Computed values

Q: What does DFT (LDA) give for Ag2CdSnS4 (I-42m) (remark: doubtful: the gap is so narrow that the bands may be crossed or inverted)?
A: The calculated direct gap Eg,dir is 0.143 eV.

Task: estimate the HISS+SOC result for BaZnOS (P3m1).
Answer: calculated direct gap Eg,dir 4.113 eV

Q: What does DD-PBE0 give for ScAlO3 (Pmn21)?
A: The calculated direct gap Eg,dir is 6.940 eV.

Q: What does HISS+SOC give for Ba2AuP (Fm-3m) (biaxial ε∥ = +1.5%, (111) plane)?
A: The calculated direct gap Eg,dir is 1.399 eV.